Calculated properties

wurtzite InSb (P63mc) (at 1 GPa) was studied in HSE06, where its calculated bandgap energy equals 0.44 eV. In experiments on InSb (F-43m) at ambient pressure, the band gap is 0.17 eV (298 K, direct).

Be3CdS4 (P-43m, #215) was studied in r2SCAN, where its arithmetic mean of the Voigt and Reuss shear moduli equals 42.42 GPa, its aggregate Young's modulus Y (VRH) equals 109.3 GPa, its elastic stiffness c11 equals 128.8 GPa, its elastic stiffness c12 equals 64.85 GPa and its elastic stiffness c44 equals 51.27 GPa.